Computed values

[Mo(C4H4O6)(H2O)3]⁺ dissolved in water (octahedral, quartet, ligand bound by 1 alcohol OH and 2 carboxyl O, protonated at alcohol O and coordinated alcohol O; ligand, in any protonation state: L-tartrate) was studied in ωB97M-V/SMD//B3LYP-D4 with no outer waters, where its Mo charge in Knizia's intrinsic atomic orbital scheme equals 1.52 e, its q(L-tart), IAO equals -1.14 e, its mean IAO fragment charge per aquo ligand equals 0.21 e, its q_IAO(most positive H) equals 0.450 e and its spin density condensed to the molybdenum atom equals 2.85.